| Crystal | Space group | Functional | Result |
|---|---|---|---|
| tetragonal Ag3AsSe4 | I-42m, no. 121 | HSE06 + spin-orbit coupling | intrinsic a-axis conductivity per unit relaxation time (σa/τ) at T = 300 K 2.5e-05 ×10¹⁸ per Ω m s; intrinsic a-axis conductivity per unit relaxation time (σa/τ) at T = 600 K 0.017 ×10¹⁸ per Ω m s; intrinsic a-axis conductivity per unit relaxation time (σa/τ) at T = 900 K 0.20 ×10¹⁸ per Ω m s; intrinsic σ/τ along c at 300 K 2.6e-05 ×10¹⁸ per Ω m s; intrinsic σ/τ along c at 600 K 0.018 ×10¹⁸ per Ω m s; intrinsic σ/τ along c at 900 K 0.19 ×10¹⁸ per Ω m s |
| trigonal Ag2InGaO4 | P-3m1, no. 164 | HSE06 + spin-orbit coupling | intrinsic conductivity normalised by the relaxation time τ at 900 K 0.00033 ×10¹⁸ per Ω m s |